Calculated properties

1. Li2AgBiBr6 [C2, monoclinic]: r2SCAN+rVV10 convex hull distance ΔE_hull 6 meV atom⁻¹, cohesive energy 2.89 eV atom⁻¹, theoretical density 4.98 g/cc, formation energy with SOC -1.062 eV atom⁻¹